Calculated properties

| compound | space group | system | functional | remark | result |
|---|---|---|---|---|---|
| InGa₂Al₅P₈ | Pm, no. 6 | Zn_Al defect (site 3 of 5), site fraction 1/10 | r²SCAN+D3(BJ)-ATM+SOC | - | substitution energy 1.6 eV |
| TbIr2B2 | Fddd | - | MACE-MPA-0 (machine-learned potential) | - | formation energy -0.7 eV/atom |
| Sr2AuZn4Sn3 | P-4m2 | neutral Zn vacancy (site 3 of 3), 30-atom cell, from the pure elements | PBEsol | - | formation energy 0.4 eV |
| Ta4V2C3 | P3m1 | - | LDA | - | density of states within about 0.4 eV of the Fermi level 0.458 states/eV per atom |
| LaIr₂Al₂ | P4/nmm, no. 129 | (100) slab, thickness t = 8.5 Å | PBEsol | - | work function 4.0 eV |
| In₂S₂Se | R3̄m, no. 166 | 2D sheet, 1-layer slab | LDA | doubtful: it includes the strain energy of another functional's geometry | formation energy -0.6 eV/atom |
| Hg₄SSe₃ | Amm2, no. 38 | - | Stillinger-Weber (force field) | - | bulk modulus 55 GPa |
| Hf₃TiVN₅ | R3m, no. 160 | - | r2SCAN | - | lattice constant a 3.126 Å; lattice constant c 37.68 Å |